Calculated properties

Q: What does r2SCAN+SOC give for Li2HfZn2In (No. 139) (remark: doubtful)?
A: The energy of mixing from Li2HfZn3 and Li2HfIn3 in the P4/mmm structure is 4.903 meV/atom.